Simulation summary

Sr2InSn2 (#128), tin-119 Mössbauer spectra | r2SCAN meta-GGA | tin isomer shift referenced to SnO2 or CaSnO3: 2.14 mm/s | quadrupole splitting ΔEQ of Sn: 2.10 mm/s | EFG tensor eigenvalue Vzz for Sn: -25.3 ×10²¹ V/m² | asymmetry parameter of the electric field gradient at Sn: 0.11
Sr4SnSbO (#63), tin-119 Mössbauer spectra | r2SCAN+rVV10 | tin isomer shift referenced to SnO2 or CaSnO3: 1.98 mm/s | quadrupole splitting ΔEQ of Sn: -1.11 mm/s | EFG tensor eigenvalue Vzz for Sn: 12.9 ×10²¹ V/m² | asymmetry parameter of the electric field gradient at Sn: 0.45
LaRh6Sn3Si (#187), tin-119 Mössbauer spectra | r2SCAN meta-GGA | tin isomer shift referenced to SnO2 or CaSnO3: 1.66 mm/s | quadrupole splitting ΔEQ of Sn: -1.04 mm/s | EFG tensor eigenvalue Vzz for Sn: 12.0 ×10²¹ V/m² | asymmetry parameter of the electric field gradient at Sn: 0.56
Mg5Ni6Sn (#65), tin-119 Mössbauer spectra | r2SCAN meta-GGA | tin isomer shift referenced to SnO2 or CaSnO3: 1.34 mm/s | quadrupole splitting ΔEQ of Sn: -0.06 mm/s | EFG tensor eigenvalue Vzz for Sn: 0.77 ×10²¹ V/m² | asymmetry parameter of the electric field gradient at Sn: 0.05
Y3CoIn3Sn2 (#189), tin-119 Mössbauer spectra | r2SCAN meta-GGA | tin isomer shift referenced to SnO2 or CaSnO3: 1.80 mm/s | quadrupole splitting ΔEQ of Sn: 1.18 mm/s | EFG tensor eigenvalue Vzz for Sn: -14.2 ×10²¹ V/m² | asymmetry parameter of the electric field gradient at Sn: 0.00
SnBiSb2 (#123), tin-119 Mössbauer spectra | r2SCAN+rVV10 | tin isomer shift referenced to SnO2 or CaSnO3: 2.58 mm/s | quadrupole splitting ΔEQ of Sn: -0.02 mm/s
BaCaZrSnO6 (F-43m), 119Sn Mössbauer spectrum | r2SCAN meta-GGA | tin isomer shift referenced to SnO2 or CaSnO3: 0.00 mm/s | quadrupole splitting ΔEQ of Sn: 0.00 mm/s
KTlSnTe2 (#12), tin-119 Mössbauer spectra | r2SCAN+rVV10 | tin isomer shift referenced to SnO2 or CaSnO3: 3.34 mm/s | quadrupole splitting ΔEQ of Sn: 0.94 mm/s | EFG tensor eigenvalue Vzz for Sn: -10.9 ×10²¹ V/m² | asymmetry parameter of the electric field gradient at Sn: 0.46
BaSrMg2Sn2 (#164), tin-119 Mössbauer spectra | r2SCAN meta-GGA | tin isomer shift referenced to SnO2 or CaSnO3: 1.80 mm/s | quadrupole splitting ΔEQ of Sn: -0.03 mm/s | EFG tensor eigenvalue Vzz for Sn: 0.36 ×10²¹ V/m² | asymmetry parameter of the electric field gradient at Sn: 0.00
Sr2SnBi4 (P-4m2), 119Sn Mössbauer spectrum | r2SCAN+rVV10 | tin isomer shift referenced to SnO2 or CaSnO3: 2.10 mm/s | quadrupole splitting ΔEQ of Sn: 0.10 mm/s | EFG tensor eigenvalue Vzz for Sn: -1.26 ×10²¹ V/m² | asymmetry parameter of the electric field gradient at Sn: 0.00
Mg14CrSn (Amm2), 119Sn Mössbauer spectrum | r2SCAN meta-GGA | tin isomer shift referenced to SnO2 or CaSnO3: 2.18 mm/s | quadrupole splitting ΔEQ of Sn: -0.32 mm/s | EFG tensor eigenvalue Vzz for Sn: 3.78 ×10²¹ V/m² | asymmetry parameter of the electric field gradient at Sn: 0.29
PbSnGeCl6 (#102), tin-119 Mössbauer spectra | r2SCAN+rVV10 | tin isomer shift referenced to SnO2 or CaSnO3: 4.35 mm/s | quadrupole splitting ΔEQ of Sn: -0.20 mm/s | EFG tensor eigenvalue Vzz for Sn: 2.17 ×10²¹ V/m² | asymmetry parameter of the electric field gradient at Sn: 0.85